Simulation summary

Compound  Space group  System  Theory  Surface energy [J/m^2]
HfCuSiAs  P4/nmm, no. 129  (111) surface  DFT (PBEsol)  1.61
CaCdSe2  Pmn2_1, no. 31  (100) surface  r²SCAN+rVV10  0.52